Calculated properties

fluorinated anatase TiO2(101), with 5.2 terminal F and 5.2 bridging F per nm², surface Ti atom (bonded to 2 F and 4 O, and to O of the adsorbate; 1.5 Å below the adsorbate-free surface's top heavy atom) beside intact adsorbed HCOOH, coverage 0.86 per nm² / r2SCAN on r2SCAN+rVV10 geometries / net Bader charge of the titanium atom in the ground state 2.39 e / q_Bader(Ti) with the core hole (hole charge included) 2.19 e
hydrogenated amorphous SiC with 42 atomic percent hydrogen (simulated as Si40C44H60), reaction Si-CH3 + HBr → Si-Br + CH4 of one molecule with one Si-CH3 bond, at one typical 1.86 Å bond of the attacked SiC4 unit, leaving-group C attached to 3 H and 1 Si, its other bonds at 107°, 113° and 114° to this one / r2SCAN+rVV10 (remark: barely checked against measurements; the glass is a bond-switching model; probably about 0.2 eV too low, to judge by coupled cluster on molecules; the highest of 2 saddles) / saddle-point energy (isolated molecule + pristine glass taken as zero) 1.65 eV / activation energy relative to the molecule's lowest-energy state next to the bond 1.55 eV
the reaction Rh(EtCp)(cod)* + H* → Rh(cod)* + EtCpH* on Rh(100), EtCpH: 1-ethylcyclopentadiene, cod: 1,5-cyclooctadiene / harmonic transition-state theory on optB88-vdW//rev-vdW-DF2 (remark: the same calculation in rev-vdW-DF2 missed its lab check on barriers; the program warned about an electronic state; only an estimate, as no saddle converged) / base-10 logarithm of the per-site reverse rate constant in s⁻¹ at 300 °C and unit coverages -9.9
α-aluminum(III) oxide (R-3c, no. 167), Na_Al center, charge +1, spin 3/2, about C3 symmetry, nucleus: Al with 6 O at 1.85 to 1.97 Å, 2.92 Å from the atom with the most spin, mean of 3 alike / DD-PBE0 on HSE06 geometries (remark: the ground state is unsure; the isotropic part lacks core polarization) / ²⁷Al isotropic hyperfine coupling constant -2.38 MHz / b(²⁷Al) = (A∥ − A_iso)/2 0.27 MHz
gas-phase silylation Ni(dmap)2 + SiH2Cl2 → Ni(SiHCl2)(dmap) + Hdmap, Hdmap: 1-dimethylamino-2-propanol, dmap: 1-dimethylamino-2-propoxide / PBE0-D3(BJ)//ωB97X-D3(BJ) (remark: not checked against measurements; the saddle lies below the separated products; spin-contaminated; part of the path wasn't followed, so the barrier may be higher) / activation enthalpy at 298 K relative to the separated reactants on the singlet surface 61.2 kJ/mol
NbAl3 (niobium trialuminide) (I4/mmm, no. 139), Mg diffusion by exchange with a vacancy, on the Al sublattice, in a pair with one Al vacancy / PBEsol on r2SCAN geometries (remark: not checked against measurements) / impurity–vacancy binding energy (positive if attractive) -0.05 eV
substitutional Hf on the Ru site in amorphous Ru46W28N26, sample mean, one value per site / r2SCAN (remark: a learned potential made the glass) / atoms-in-molecules (AIM) charge on Hf 1.73 e / atomic volume of Hf from Bader analysis 11.9 Å³ / magnetic moment of Hf 0 Bohr magnetons / nearest-neighbour distance from Hf 2.09 angstrom
Si0.5Ge0.5(100) with OH on each dimer's Si and H on its Ge, on alternate sides of the row, with adsorbed F2, coverage 0.82 per nm², reacted: split into 2 × F (on Si), 1 F-F bond opened / r2SCAN+rVV10 (remark: one random arrangement of the alloy; some Bader basins are ill defined) / q_Bader(adsorbate), summed over its original atoms -1.76 e